First-principles data

tetragonal HfTiV₄Mn₆ in I4/mmm | DFT (PBEsol) | density of states within about 0.4 eV of the Fermi energy: 0.639 states/eV per atom | spin polarization ratio near the Fermi energy: -14.02 % | VRH shear modulus G: 102.2 GPa | Young's modulus E in the Hill approximation: 266.5 GPa | largest normal-mode wavenumber at the simulation cell's Brillouin-zone center: 361.4 cm⁻¹ | largest local spin magnetic moment μ_spin: 0.389 Bohr magnetons
orthorhombic In₃AlP₂ in Ibam | HLE17 | density of states within about 0.4 eV of the Fermi energy: 0.279 states/eV per atom